Relaxed structures from a DFT study of these cases:
- a 2-atom Sb cluster on W(110), with half a layer of O in threefold hollows (2×1)
- a single Sb adatom on W(110), with half a layer of O in threefold hollows (2×1)
- a 3-atom Sb cluster on W(110), with half a layer of O in threefold hollows (2×1)
- a 4-atom Sb cluster on W(110), with half a layer of O in threefold hollows (2×1)
- a 5-atom Sb cluster on W(110), with half a layer of O in threefold hollows (2×1)
- a 6-atom Sb cluster on W(110), with half a layer of O in threefold hollows (2×1)

They can include metastable forms and reference structures, such as a clean host or a free molecule. Learned potentials proposed many of the starting structures, and made any amorphous part.

A slab (O8Sb5W64), relaxed in RPBE with the first 32 atoms held:
77
Lattice="10.9511 0 0 -3.6504 10.3248 0 0 0 26.4" pbc="T T F"
W 0.913 1.291 2
W 3.65 1.291 2
W 6.388 1.291 2
W 9.126 1.291 2
W 0 3.872 2
W 2.738 3.872 2
W 5.476 3.872 2
W 8.213 3.872 2
W -0.913 6.453 2
W 1.825 6.453 2
W 4.563 6.453 2
W 7.301 6.453 2
W -1.825 9.034 2
W 0.913 9.034 2
W 3.65 9.034 2
W 6.388 9.034 2
W 0 0 4.235
W 2.738 0 4.235
W 5.476 0 4.235
W 8.213 0 4.235
W -0.913 2.581 4.235
W 1.825 2.581 4.235
W 4.563 2.581 4.235
W 7.301 2.581 4.235
W -1.825 5.162 4.235
W 0.913 5.162 4.235
W 3.65 5.162 4.235
W 6.388 5.162 4.235
W -2.738 7.744 4.235
W 0 7.744 4.235
W 2.738 7.744 4.235
W 5.476 7.744 4.235
W 0.904 1.29 6.508
W 3.643 1.304 6.534
W 9.104 1.298 6.46
W -0.014 3.883 6.54
W 2.721 3.869 6.515
W 8.191 3.894 6.499
W 1.815 6.463 6.518
W 4.561 6.468 6.537
W 7.29 6.459 6.509
W -1.817 9.045 6.51
W 3.645 9.047 6.545
W 6.38 9.038 6.479
W 0.906 9.052 6.539
W 6.374 1.301 6.558
W 5.456 3.879 6.555
W -0.923 6.469 6.556
W 10.864 0.099 8.674
W 9.918 2.657 8.697
W 2.73 0.006 8.834
W 1.764 2.544 8.82
W 7.314 2.56 8.766
W 4.474 2.676 8.85
W 0.936 5.14 8.819
W 6.355 5.115 8.817
W 3.555 5.253 8.776
W 9.035 5.262 8.809
W 0.013 7.722 8.822
W 5.511 7.718 8.806
W 2.646 7.819 8.802
W 8.117 7.843 8.753
W 4.593 10.298 8.756
W 5.38 0.073 8.88
O 1.257 0.865 10
O 6.994 0.954 10.006
O 0.228 3.445 9.983
O 6.013 3.463 10.034
O -0.406 6.042 10.014
O 4.934 6.093 10.021
O 4.224 8.694 10.005
O -1.363 8.667 10.069
Sb 2.949 3.797 11.07
Sb 7.605 6.454 11.093
Sb 4.22 0.74 11.452
Sb 1.788 8.376 11.515
Sb -1.004 8.605 12.225

A slab (O8Sb5W64), relaxed in PBEsol with the first 32 atoms held:
77
Lattice="10.9511 0 0 -3.6504 10.3248 0 0 0 26.4" pbc="T T F"
W 0.913 1.291 2
W 3.65 1.291 2
W 6.388 1.291 2
W 9.126 1.291 2
W 0 3.872 2
W 2.738 3.872 2
W 5.476 3.872 2
W 8.213 3.872 2
W -0.913 6.453 2
W 1.825 6.453 2
W 4.563 6.453 2
W 7.301 6.453 2
W -1.825 9.034 2
W 0.913 9.034 2
W 3.65 9.034 2
W 6.388 9.034 2
W 0 0 4.235
W 2.738 0 4.235
W 5.476 0 4.235
W 8.213 0 4.235
W -0.913 2.581 4.235
W 1.825 2.581 4.235
W 4.563 2.581 4.235
W 7.301 2.581 4.235
W -1.825 5.162 4.235
W 0.913 5.162 4.235
W 3.65 5.162 4.235
W 6.388 5.162 4.235
W -2.738 7.744 4.235
W 0 7.744 4.235
W 2.738 7.744 4.235
W 5.476 7.744 4.235
W 0.902 1.29 6.45
W 9.106 1.299 6.413
W 8.192 3.894 6.446
W -1.819 9.046 6.444
W 6.378 9.038 6.424
W 3.644 1.306 6.474
W 6.376 1.304 6.494
W -0.014 3.884 6.482
W 2.722 3.871 6.46
W 5.456 3.881 6.493
W -0.925 6.468 6.492
W 1.814 6.463 6.461
W 4.561 6.471 6.478
W 7.29 6.456 6.452
W 3.645 9.049 6.482
W 0.904 9.052 6.479
W 10.865 0.103 8.579
W 9.923 2.663 8.602
W 8.119 7.862 8.624
W 2.723 0.011 8.715
W 1.764 2.543 8.705
W 7.317 2.554 8.66
W 4.486 2.675 8.737
W 0.937 5.14 8.71
W 6.357 5.109 8.704
W 3.563 5.258 8.667
W 9.044 5.264 8.693
W 0.016 7.723 8.714
W 5.515 7.714 8.697
W 2.657 7.815 8.687
W 4.593 10.29 8.651
W 5.392 0.08 8.753
O 0.261 3.46 9.836
O 1.256 0.876 9.858
O 6.981 0.938 9.856
O 6.014 3.46 9.886
O -0.411 6.04 9.869
O 4.952 6.083 9.873
O -1.38 8.67 9.908
O 4.215 8.678 9.857
Sb 2.96 3.775 10.901
Sb 7.624 6.462 10.915
Sb 4.114 0.756 11.185
Sb 1.741 8.422 11.261
Sb -1.022 8.508 11.987

A slab (O8Sb5W64), relaxed in RPBE with the first 32 atoms held:
77
Lattice="10.9511 0 0 -3.6504 10.3248 0 0 0 26.4" pbc="T T F"
W 0.913 1.291 2
W 3.65 1.291 2
W 6.388 1.291 2
W 9.126 1.291 2
W 0 3.872 2
W 2.738 3.872 2
W 5.476 3.872 2
W 8.213 3.872 2
W -0.913 6.453 2
W 1.825 6.453 2
W 4.563 6.453 2
W 7.301 6.453 2
W -1.825 9.034 2
W 0.913 9.034 2
W 3.65 9.034 2
W 6.388 9.034 2
W 0 0 4.235
W 2.738 0 4.235
W 5.476 0 4.235
W 8.213 0 4.235
W -0.913 2.581 4.235
W 1.825 2.581 4.235
W 4.563 2.581 4.235
W 7.301 2.581 4.235
W -1.825 5.162 4.235
W 0.913 5.162 4.235
W 3.65 5.162 4.235
W 6.388 5.162 4.235
W -2.738 7.744 4.235
W 0 7.744 4.235
W 2.738 7.744 4.235
W 5.476 7.744 4.235
W 0.924 1.306 6.516
W 3.643 1.303 6.523
W 9.118 1.303 6.5
W -0.006 3.884 6.53
W 2.735 3.893 6.492
W 5.474 3.876 6.544
W 8.194 3.886 6.487
W -0.934 6.468 6.54
W 1.81 6.464 6.506
W 4.543 6.463 6.543
W 7.285 6.462 6.493
W -1.847 9.043 6.55
W 0.898 9.044 6.531
W 6.375 9.04 6.502
W 6.387 1.298 6.562
W 3.642 9.046 6.55
W 9.945 2.672 8.719
W 3.552 5.226 8.741
W 9.018 5.26 8.72
W 5.363 0.036 8.826
W 10.848 0.088 8.788
W 7.315 2.547 8.784
W 1.818 2.572 8.761
W 4.459 2.655 8.794
W 0.915 5.142 8.791
W 6.394 5.122 8.783
W 0.001 7.722 8.813
W 5.452 7.687 8.768
W 2.615 7.806 8.825
W 8.085 7.835 8.806
W -0.934 10.316 8.837
W 4.574 10.299 8.792
O 6.936 0.937 10.015
O 1.34 1.024 9.994
O 0.412 3.495 9.957
O 5.971 3.514 9.994
O -0.519 6.003 9.991
O 4.974 6.021 9.98
O 4.165 8.638 10.011
O -1.356 8.553 10.079
Sb 4.139 0.969 11.332
Sb 6.777 9.139 11.279
Sb 1.658 8.505 11.498
Sb -1.084 7.837 12.299
Sb 1.759 0.112 12.88

A slab (O8Sb5W64), relaxed in PBEsol with the first 32 atoms held:
77
Lattice="10.9511 0 0 -3.6504 10.3248 0 0 0 26.4" pbc="T T F"
W 0.913 1.291 2
W 3.65 1.291 2
W 6.388 1.291 2
W 9.126 1.291 2
W 0 3.872 2
W 2.738 3.872 2
W 5.476 3.872 2
W 8.213 3.872 2
W -0.913 6.453 2
W 1.825 6.453 2
W 4.563 6.453 2
W 7.301 6.453 2
W -1.825 9.034 2
W 0.913 9.034 2
W 3.65 9.034 2
W 6.388 9.034 2
W 0 0 4.235
W 2.738 0 4.235
W 5.476 0 4.235
W 8.213 0 4.235
W -0.913 2.581 4.235
W 1.825 2.581 4.235
W 4.563 2.581 4.235
W 7.301 2.581 4.235
W -1.825 5.162 4.235
W 0.913 5.162 4.235
W 3.65 5.162 4.235
W 6.388 5.162 4.235
W -2.738 7.744 4.235
W 0 7.744 4.235
W 2.738 7.744 4.235
W 5.476 7.744 4.235
W 9.117 1.304 6.446
W 2.737 3.894 6.442
W 8.195 3.887 6.438
W 1.809 6.461 6.447
W 7.285 6.46 6.439
W 6.375 9.038 6.446
W 0.923 1.31 6.453
W 3.644 1.305 6.464
W 6.386 1.305 6.5
W -0.007 3.885 6.474
W 5.475 3.88 6.483
W -0.936 6.466 6.477
W 4.541 6.462 6.482
W -1.849 9.042 6.482
W 0.899 9.044 6.466
W 3.642 9.049 6.488
W 9.949 2.678 8.621
W 3.56 5.232 8.641
W 9.027 5.268 8.623
W 5.374 0.037 8.712
W 10.847 0.105 8.665
W 7.314 2.54 8.677
W 1.817 2.575 8.658
W 4.461 2.659 8.695
W 0.92 5.144 8.685
W 6.399 5.115 8.675
W 0.013 7.721 8.69
W 5.455 7.68 8.668
W 2.63 7.807 8.707
W 8.089 7.825 8.69
W -0.946 10.316 8.705
W 4.577 10.291 8.686
O 1.322 1.016 9.847
O 0.42 3.498 9.818
O 4.991 6.016 9.839
O 6.932 0.925 9.867
O 5.975 3.507 9.852
O -0.499 6.019 9.852
O -1.349 8.566 9.91
O 4.16 8.632 9.867
Sb 4.077 1.009 11.063
Sb 6.786 9.085 11.053
Sb 1.632 8.539 11.236
Sb -1.111 7.89 12.007
Sb 1.727 0.127 12.564

A slab (O8Sb6W64), relaxed in r2SCAN+rVV10 with the first 32 atoms held:
78
Lattice="10.9511 0 0 -3.6504 10.3248 0 0 0 26.4" pbc="T T F"
W 0.913 1.291 2
W 3.65 1.291 2
W 6.388 1.291 2
W 9.126 1.291 2
W 0 3.872 2
W 2.738 3.872 2
W 5.476 3.872 2
W 8.213 3.872 2
W -0.913 6.453 2
W 1.825 6.453 2
W 4.563 6.453 2
W 7.301 6.453 2
W -1.825 9.034 2
W 0.913 9.034 2
W 3.65 9.034 2
W 6.388 9.034 2
W 0 0 4.235
W 2.738 0 4.235
W 5.476 0 4.235
W 8.213 0 4.235
W -0.913 2.581 4.235
W 1.825 2.581 4.235
W 4.563 2.581 4.235
W 7.301 2.581 4.235
W -1.825 5.162 4.235
W 0.913 5.162 4.235
W 3.65 5.162 4.235
W 6.388 5.162 4.235
W -2.738 7.744 4.235
W 0 7.744 4.235
W 2.738 7.744 4.235
W 5.476 7.744 4.235
W 6.378 9.036 6.429
W 0.903 1.298 6.497
W 3.643 1.293 6.47
W 6.375 1.303 6.512
W 9.111 1.311 6.452
W -0.012 3.879 6.497
W 2.725 3.873 6.457
W 5.463 3.887 6.464
W 8.201 3.88 6.46
W -0.922 6.457 6.491
W 1.81 6.471 6.484
W 4.551 6.469 6.484
W 7.298 6.457 6.454
W -1.83 9.03 6.471
W 0.903 9.052 6.488
W 3.638 9.053 6.504
W 10.837 0.067 8.623
W 7.286 2.548 8.712
W 1.87 2.554 8.723
W 4.494 2.69 8.676
W 9.951 2.689 8.711
W 0.951 5.13 8.722
W 6.354 5.123 8.683
W 3.552 5.233 8.698
W 9.018 5.221 8.707
W -0.014 7.748 8.744
W 5.497 7.745 8.661
W 8.119 7.837 8.677
W -0.972 10.278 8.729
W 4.589 10.312 8.682
W 5.392 0.089 8.775
W 2.639 7.841 8.765
O 5.009 6.12 9.832
O 1.151 0.883 9.851
O 6.938 0.907 9.899
O 0.534 3.445 9.885
O 5.931 3.508 9.902
O -0.395 6.053 9.921
O -1.452 8.677 9.908
O 4.234 8.689 9.871
Sb 3.856 1.257 10.917
Sb 7.605 6.187 11.072
Sb 8.823 3.589 11.216
Sb 1.366 8.516 11.174
Sb 2.539 5.826 11.269
Sb -0.343 5.863 12.039

A slab (O8Sb6W64), relaxed in r2SCAN+rVV10 with the first 32 atoms held:
78
Lattice="10.9511 0 0 -3.6504 10.3248 0 0 0 26.4" pbc="T T F"
W 0.913 1.291 2
W 3.65 1.291 2
W 6.388 1.291 2
W 9.126 1.291 2
W 0 3.872 2
W 2.738 3.872 2
W 5.476 3.872 2
W 8.213 3.872 2
W -0.913 6.453 2
W 1.825 6.453 2
W 4.563 6.453 2
W 7.301 6.453 2
W -1.825 9.034 2
W 0.913 9.034 2
W 3.65 9.034 2
W 6.388 9.034 2
W 0 0 4.235
W 2.738 0 4.235
W 5.476 0 4.235
W 8.213 0 4.235
W -0.913 2.581 4.235
W 1.825 2.581 4.235
W 4.563 2.581 4.235
W 7.301 2.581 4.235
W -1.825 5.162 4.235
W 0.913 5.162 4.235
W 3.65 5.162 4.235
W 6.388 5.162 4.235
W -2.738 7.744 4.235
W 0 7.744 4.235
W 2.738 7.744 4.235
W 5.476 7.744 4.235
W 2.733 3.884 6.445
W 0.916 1.308 6.476
W 3.647 1.309 6.469
W 6.386 1.307 6.509
W 9.116 1.311 6.454
W -0.018 3.887 6.497
W 5.473 3.875 6.501
W 8.195 3.89 6.464
W -0.935 6.463 6.502
W 1.811 6.46 6.453
W 4.549 6.46 6.494
W 7.288 6.459 6.47
W -1.838 9.048 6.48
W 0.902 9.044 6.475
W 6.379 9.039 6.458
W 3.641 9.053 6.489
W 5.368 0.04 8.724
W 10.835 0.083 8.685
W 1.826 2.559 8.688
W 7.319 2.553 8.711
W 4.451 2.661 8.699
W 9.946 2.669 8.658
W 0.947 5.128 8.689
W 6.374 5.122 8.729
W 3.56 5.221 8.653
W 9.031 5.266 8.724
W 0.016 7.716 8.71
W 5.425 7.698 8.668
W 2.616 7.799 8.713
W 8.109 7.843 8.747
W -0.945 10.3 8.695
W 4.575 10.308 8.688
O 0.412 3.483 9.844
O 6.916 0.923 9.877
O 1.324 0.985 9.863
O 5.929 3.476 9.88
O -0.386 5.989 9.873
O 4.929 6.044 9.87
O -1.295 8.664 9.86
O 4.143 8.676 9.857
Sb 4.124 0.837 11.158
Sb 7.859 6.291 11.163
Sb 6.79 9.046 11.157
Sb 1.649 8.386 11.296
Sb -0.72 7.398 12.614
Sb -1.79 10.002 12.645

A slab (O8Sb6W64), relaxed in RPBE with the first 32 atoms held:
78
Lattice="10.9511 0 0 -3.6504 10.3248 0 0 0 26.4" pbc="T T F"
W 0.913 1.291 2
W 3.65 1.291 2
W 6.388 1.291 2
W 9.126 1.291 2
W 0 3.872 2
W 2.738 3.872 2
W 5.476 3.872 2
W 8.213 3.872 2
W -0.913 6.453 2
W 1.825 6.453 2
W 4.563 6.453 2
W 7.301 6.453 2
W -1.825 9.034 2
W 0.913 9.034 2
W 3.65 9.034 2
W 6.388 9.034 2
W 0 0 4.235
W 2.738 0 4.235
W 5.476 0 4.235
W 8.213 0 4.235
W -0.913 2.581 4.235
W 1.825 2.581 4.235
W 4.563 2.581 4.235
W 7.301 2.581 4.235
W -1.825 5.162 4.235
W 0.913 5.162 4.235
W 3.65 5.162 4.235
W 6.388 5.162 4.235
W -2.738 7.744 4.235
W 0 7.744 4.235
W 2.738 7.744 4.235
W 5.476 7.744 4.235
W 0.902 1.298 6.543
W 3.642 1.295 6.515
W 9.109 1.312 6.493
W -0.013 3.881 6.55
W 2.723 3.875 6.506
W 5.464 3.887 6.511
W 8.203 3.882 6.506
W -0.921 6.456 6.538
W 1.808 6.471 6.535
W 4.55 6.467 6.531
W 7.297 6.459 6.498
W -1.829 9.03 6.518
W 6.375 9.039 6.471
W 0.902 9.051 6.537
W 6.375 1.302 6.559
W 3.636 9.049 6.554
W 10.831 0.073 8.7
W 5.485 7.748 8.744
W 1.858 2.557 8.811
W 7.279 2.556 8.795
W 4.489 2.691 8.764
W 9.947 2.694 8.798
W 0.938 5.134 8.823
W 6.351 5.131 8.768
W 3.547 5.24 8.787
W 9.017 5.233 8.807
W -0.024 7.738 8.84
W 8.113 7.838 8.76
W -0.978 10.282 8.818
W 4.577 10.318 8.765
W 5.385 0.095 8.864
W 2.633 7.84 8.867
O 1.141 0.869 9.979
O 6.94 0.916 10.024
O 0.53 3.44 10.016
O 5.937 3.515 10.025
O 5.021 6.125 9.968
O -1.459 8.68 10.031
O 4.24 8.701 9.999
O -0.398 6.054 10.052
Sb 3.853 1.275 11.056
Sb 7.631 6.192 11.252
Sb 1.349 8.502 11.335
Sb 8.838 3.577 11.399
Sb 2.541 5.807 11.44
Sb -0.337 5.848 12.322

A slab (O8Sb6W64), relaxed in PBEsol with the first 32 atoms held:
78
Lattice="10.9511 0 0 -3.6504 10.3248 0 0 0 26.4" pbc="T T F"
W 0.913 1.291 2
W 3.65 1.291 2
W 6.388 1.291 2
W 9.126 1.291 2
W 0 3.872 2
W 2.738 3.872 2
W 5.476 3.872 2
W 8.213 3.872 2
W -0.913 6.453 2
W 1.825 6.453 2
W 4.563 6.453 2
W 7.301 6.453 2
W -1.825 9.034 2
W 0.913 9.034 2
W 3.65 9.034 2
W 6.388 9.034 2
W 0 0 4.235
W 2.738 0 4.235
W 5.476 0 4.235
W 8.213 0 4.235
W -0.913 2.581 4.235
W 1.825 2.581 4.235
W 4.563 2.581 4.235
W 7.301 2.581 4.235
W -1.825 5.162 4.235
W 0.913 5.162 4.235
W 3.65 5.162 4.235
W 6.388 5.162 4.235
W -2.738 7.744 4.235
W 0 7.744 4.235
W 2.738 7.744 4.235
W 5.476 7.744 4.235
W 9.108 1.312 6.443
W 2.721 3.874 6.448
W 8.198 3.88 6.45
W 7.296 6.459 6.446
W 6.376 9.04 6.423
W 0.902 1.3 6.487
W 3.642 1.295 6.461
W 6.374 1.303 6.498
W -0.012 3.879 6.481
W 5.463 3.886 6.451
W -0.921 6.456 6.473
W 1.81 6.472 6.473
W 4.552 6.47 6.473
W -1.831 9.032 6.453
W 0.903 9.054 6.476
W 3.639 9.052 6.491
W 10.835 0.079 8.609
W 5.489 7.746 8.647
W 5.399 0.098 8.748
W 1.864 2.557 8.707
W 7.279 2.552 8.695
W 4.499 2.702 8.655
W 9.958 2.694 8.686
W 0.94 5.132 8.703
W 6.343 5.125 8.664
W 3.557 5.242 8.672
W 9.02 5.225 8.682
W -0.025 7.752 8.71
W 2.644 7.846 8.743
W 8.117 7.846 8.653
W -0.982 10.279 8.698
W 4.577 10.312 8.662
O 1.176 0.882 9.835
O 5.011 6.117 9.826
O 6.937 0.911 9.885
O 0.534 3.448 9.871
O 5.933 3.509 9.889
O -0.404 6.063 9.888
O -1.445 8.678 9.886
O 4.226 8.69 9.857
Sb 3.858 1.246 10.883
Sb 7.61 6.211 11.02
Sb 1.336 8.526 11.13
Sb 8.821 3.594 11.151
Sb 2.515 5.841 11.211
Sb -0.353 5.886 12.02

A slab (O8Sb6W64), relaxed in RPBE with the first 32 atoms held:
78
Lattice="10.9511 0 0 -3.6504 10.3248 0 0 0 26.4" pbc="T T F"
W 0.913 1.291 2
W 3.65 1.291 2
W 6.388 1.291 2
W 9.126 1.291 2
W 0 3.872 2
W 2.738 3.872 2
W 5.476 3.872 2
W 8.213 3.872 2
W -0.913 6.453 2
W 1.825 6.453 2
W 4.563 6.453 2
W 7.301 6.453 2
W -1.825 9.034 2
W 0.913 9.034 2
W 3.65 9.034 2
W 6.388 9.034 2
W 0 0 4.235
W 2.738 0 4.235
W 5.476 0 4.235
W 8.213 0 4.235
W -0.913 2.581 4.235
W 1.825 2.581 4.235
W 4.563 2.581 4.235
W 7.301 2.581 4.235
W -1.825 5.162 4.235
W 0.913 5.162 4.235
W 3.65 5.162 4.235
W 6.388 5.162 4.235
W -2.738 7.744 4.235
W 0 7.744 4.235
W 2.738 7.744 4.235
W 5.476 7.744 4.235
W 0.916 1.303 6.524
W 3.646 1.306 6.513
W 9.115 1.311 6.498
W -0.02 3.885 6.541
W 2.729 3.884 6.483
W 5.471 3.874 6.546
W 8.192 3.891 6.506
W 1.809 6.463 6.496
W 4.549 6.461 6.538
W 7.286 6.462 6.519
W -1.838 9.044 6.535
W 0.9 9.045 6.524
W 6.379 9.042 6.508
W 3.641 9.051 6.539
W 6.386 1.301 6.556
W -0.938 6.463 6.55
W 9.939 2.671 8.737
W 3.551 5.225 8.729
W 5.359 0.048 8.824
W 10.834 0.079 8.781
W 1.817 2.56 8.767
W 7.308 2.564 8.793
W 4.452 2.668 8.767
W 0.932 5.133 8.767
W 6.362 5.135 8.814
W 9.023 5.27 8.814
W 0.005 7.72 8.806
W 5.414 7.707 8.756
W 2.606 7.798 8.803
W -0.941 10.305 8.799
W 4.565 10.317 8.777
W 8.102 7.841 8.857
O 6.911 0.938 10.003
O 1.343 0.993 9.991
O 0.411 3.483 9.96
O 5.917 3.479 9.999
O -0.396 5.987 9.997
O 4.918 6.046 9.992
O -1.291 8.667 10.001
O 4.134 8.688 9.987
Sb 7.84 6.285 11.346
Sb 6.791 9.072 11.342
Sb 4.167 0.768 11.389
Sb 1.64 8.306 11.498
Sb -0.74 7.324 12.903
Sb -1.787 9.991 12.927

A slab (O8Sb6W64), relaxed in PBEsol with the first 32 atoms held:
78
Lattice="10.9511 0 0 -3.6504 10.3248 0 0 0 26.4" pbc="T T F"
W 0.913 1.291 2
W 3.65 1.291 2
W 6.388 1.291 2
W 9.126 1.291 2
W 0 3.872 2
W 2.738 3.872 2
W 5.476 3.872 2
W 8.213 3.872 2
W -0.913 6.453 2
W 1.825 6.453 2
W 4.563 6.453 2
W 7.301 6.453 2
W -1.825 9.034 2
W 0.913 9.034 2
W 3.65 9.034 2
W 6.388 9.034 2
W 0 0 4.235
W 2.738 0 4.235
W 5.476 0 4.235
W 8.213 0 4.235
W -0.913 2.581 4.235
W 1.825 2.581 4.235
W 4.563 2.581 4.235
W 7.301 2.581 4.235
W -1.825 5.162 4.235
W 0.913 5.162 4.235
W 3.65 5.162 4.235
W 6.388 5.162 4.235
W -2.738 7.744 4.235
W 0 7.744 4.235
W 2.738 7.744 4.235
W 5.476 7.744 4.235
W 9.114 1.313 6.444
W 2.733 3.884 6.437
W 1.809 6.46 6.441
W 6.377 9.039 6.447
W 0.915 1.307 6.462
W 3.647 1.309 6.46
W 6.384 1.308 6.496
W -0.019 3.887 6.484
W 5.472 3.876 6.485
W 8.193 3.891 6.453
W -0.935 6.464 6.485
W 4.548 6.458 6.479
W 7.287 6.459 6.46
W -1.84 9.046 6.462
W 0.899 9.045 6.465
W 3.64 9.052 6.475
W 9.947 2.68 8.637
W 3.564 5.234 8.631
W 5.374 0.048 8.704
W 10.832 0.094 8.659
W 1.817 2.56 8.668
W 7.309 2.557 8.684
W 4.454 2.667 8.683
W 0.943 5.133 8.666
W 6.369 5.126 8.711
W 9.044 5.27 8.7
W 0.009 7.72 8.694
W 5.419 7.703 8.651
W 2.626 7.806 8.684
W 8.119 7.851 8.719
W -0.959 10.3 8.67
W 4.566 10.312 8.667
O 1.315 0.979 9.848
O 0.423 3.486 9.824
O -1.303 8.668 9.849
O 4.137 8.679 9.845
O 6.917 0.929 9.857
O 5.938 3.478 9.864
O -0.379 5.996 9.861
O 4.938 6.044 9.855
Sb 4.084 0.888 11.079
Sb 7.861 6.265 11.095
Sb 6.768 9.012 11.076
Sb 1.633 8.434 11.219
Sb -0.731 7.435 12.535
Sb -1.812 10.009 12.569
